Calculations on Ru$_{2}$Al$_{3}$ (I4/mmm, No. 139) with PW91 yield a mean density of states in a window of roughly ±0.4 eV centred on E$_{F}$ of 0.310 states/eV per atom. With DFT-r2SCAN, we obtain for a substitutional lanthanum impurity at the strontium site in Sr$_{2}$ZrTiO$_{6}$ (I4/m, No. 87) (1-in-6 replacement) a ΔE$_{sub}$ of -0.32 eV. Calculations on the (010) face of thenardite (Na$_{2}$SO$_{4}$) (12.2 Å thick layer) with DFT (LDA) (remark: doubtful: it includes the strain energy of another functional's geometry) yield an E$_{surf}$ of 0.53 J m-2. Calculations on a neutral In vacancy (site 2 of 2) in In2GaAl2P5 (Cm) (30-atom cell) with DFT-HSE06 (remark: doubtful: the moment doesn't fit the electron count, so bands are partly filled on this k-mesh) yield a calculated largest gap near E$_{F}$ of 1.034 eV, a calculated energy separation between the highest filled and lowest empty states of 0.000 eV, a total spin magnetic moment of the cell of 1.5 μ_B and a maximum atom-resolved spin moment of 0.338 μ_B. Calculations on a substitutional sulfur impurity at the carbon site in TiMoC (P3m1, No. 156) (1-in-9 replacement) with DFT-PBE yield a ΔE$_{sub}$ of 0.64 eV. Calculations on the (010) surface of YVSi2 (Pmc21) (5.4 Å film) with DFT-PBE yield a mean density of states in a window of roughly ±0.2 eV centred on E$_{F}$ of 1.330 states/eV per atom. Calculations on Ru$_{2}$GeSi (001) (P2$_{1}$, No. 4) (9.5 Å thick layer) with DFT-PBEsol yield a vacuum work function of 4.63 eV. Calculations on an atomically thin sheet of 1T-SnS$_{2}$ (1-layer) with r2SCAN+rVV10 (remark: doubtful: it includes the strain energy of another functional's geometry) yield an enthalpy of formation of -0.52 eV atom⁻¹. With WC, we obtain for Hf$_{2}$ZrTiO$_{8}$ (I$\bar{4}$, No. 82) an electron effective mass m* of 2.92 m₀. Calculations on a neutral germanium vacancy in HfGe$_{2}$Si$_{3}$N$_{8}$ (C2, No. 5) (supercell size: 28 atoms) with DFT-PBEsol yield a calculated largest gap near E$_{F}$ of 0.943 eV and a calculated energy separation between the highest filled and lowest empty states of 0.943 eV. With PBEsol+U, we obtain for CoNiTi2O6 (R3) (remark: not the ground state) a net magnetization of 0.50 μB per atom. With MACE-MPA-0 (machine-learned potential), we obtain for a substitutional bismuth impurity at the magnesium site in MgF$_{2}$ (Imma, No. 74) (1-in-8 replacement) a ΔE$_{sub}$ of 4.44 eV. With DFT-PBEsol, we obtain for FeB-type HfSi (001) (7.8 Å thick layer) a mean density of states in a window of roughly ±0.2 eV centred on E$_{F}$ of 0.791 states/eV per atom. Calculations on rock salt KF (001) (21.2 Å thick layer) with DFT-PBE yield a calculated smallest direct gap of 5.027 eV. Measurements on bulk KF (Fm-3m) find a band gap of 10.5 eV. With DFT-PBEsol, we obtain for MgGeN$_{2}$ (11$\bar{2}$0) (P3m1, No. 156) (4.8 Å thick layer) an E$_{surf}$ of 1.39 J m-2. With DFT (LDA), we obtain for L10 MnGa (110) (9.4 Å thick layer) a vacuum work function of 4.69 eV.